First-principles data

Calculations on a Rh-on-Bi substitution (Rh_Bi) in BiLa2O2 (I4/mmm, No. 139) (1 in 5) with HSE06 yield a DOS near EF (about ±0.4 eV) of 0.148 states/eV per atom. With LDA, we obtain for Cd substituting for Bi in Ca4Bi2Sb (I-42d) (1 in 8) a DOS near EF (about ±0.4 eV) of 0.424 states/eV per atom. With AM05, we obtain for a Ni-on-Al substitution (Ni_Al) (13-fold site) in Al16Ir7Ti6 (Fm-3m, No. 225) (1 in 16) (remark: doubtful: it includes the strain energy of another functional's geometry) a substitution energy of 1.18 eV. With r2SCAN, we obtain for neutral As on the Ni site (As_Ni) in As2Ni2O8Sr (R-3, No. 148) (52-atom cell) a mean outward NN displacement Δr around the defect of 0.096 angstrom and a largest displacement magnitude among host-lattice atoms of 0.169 angstrom. Calculations on Mo substituting for Ru in Ru2IrCuAl2 (P4/mmm) (1 in 8) with r2SCAN-L yield a DOS near EF (about ±0.4 eV) of 0.787 states/eV per atom. Calculations on NaGeBiTe3 (P3m1) with TPSSh yield a calculated largest energy gap near the Fermi level of 1.353 eV and a calculated E_gap (HOMO-LUMO) of 1.353 eV. Calculations on AuPt3 (Pm-3m, No. 221) with r2SCAN yield a DOS near EF (about ±0.4 eV) of 1.015 states/eV per atom, a VRH shear modulus G of 54.44 GPa, an E_VRH of 151.8 GPa, a Poisson's ratio from the Hill-averaged bulk and shear moduli of 0.394, a polycrystalline longitudinal sound velocity of 3.903 km/s and a shear sound speed (polycrystalline) of 1.629 km/s. Calculations on Ti3In (Pmmn) with optB86b-vdW yield a calculated E_gap of 0.00 eV. Calculations on neutral Y on the Sc site (Y_Sc) (site 1 of 3) in Cu4Sc3Y (P4/mmm, No. 123) (32-atom cell, from the pure elements) with BEEF-vdW (remark: doubtful: it includes the strain energy of another functional's geometry) yield an E_form of 0.32 eV. Calculations on Al substituting for Sn (next to 2 Ag, 6 Cu and 4 Ni) in Ni4AgCu4Sn3 (Cm) (1 in 9) with r2SCAN yield an a-axis length of 13.76 angstrom, a b-axis lattice constant of 3.702 angstrom, a c of 7.749 angstrom, an average distance from the impurity site to the 12 nearest atoms of 2.636 angstrom and a lattice volume change on a per-atom basis of -1.409 %. Calculations on a neutral Fe-site vacancy (V_Fe) in FeIn2S4 (I-42m, No. 121) (35-atom cell) with optB88-vdW yield a net spin magnetisation per cell of 18 μ_B and a maximum atom-resolved spin moment of 3.414 μ_B. Calculations on a Sb-on-Ge substitution (Sb_Ge) (3-fold site) in Ge3Hf2N8Si (Cm, No. 8) (1 in 6) with HSE06 yield a calculated largest energy gap near the Fermi level of 0.918 eV and a calculated E_gap (HOMO-LUMO) of 0.000 eV.